compound	symmetry	theory	bulk modulus [GPa]
SrRuGa	P4/nmm	PBEsol	44